Simulation summary

* interstitial In near the interface of amorphous Al2O3 on amorphous InGaZn4O7, 4.6 Å into the amorphous Al2O3 from interface 1, bonded to 5 O at charge +3, bonded to 1 Al + 3 O at charge +1: TASK (remark: one site in one model; shallow levels aren't counted; includes a wider rearrangement of the stack) thermodynamically stable charge state with EF at the valence band maximum of amorphous InGaZn₄O₇ 3 e, stable charge state at the CBM of amorphous InGaZn₄O₇ 1 e
* O vacancy with 2 of its neighboring O swapped for 2 N, near the a-HfO₂/a-InGaZn₄O₇ interface, within non-crystalline InGaZn₄O₇, 0.6 Å from interface no. 1: DFT (r2SCAN) (remark: one site in one model; shallow levels aren't counted; involves a charge at which two N have bonded as N2 or its anion; the defect moves or rebonds away from this site; includes a wider rearrangement of the stack; a more oxidized form may be more stable) thermodynamically stable charge state with EF at the valence band maximum of amorphous InGaZn₄O₇ 6 e